Computed values

Q: What does r2SCAN+rVV10 give for the reaction OH* + EtSH → SEt* + H2O (surface group's replacement) on hydroxylated (0001) surface of hexagonal La$_{2}$O$_{3}$ with 10.0 OH groups per nm² (1.20 nm² simulation cell) (remark: the product isn't quite the equation's)?
A: The length of the new La-S bond in the product is 3.18 Å and the length of the new H-O bond in the product is 0.97 Å.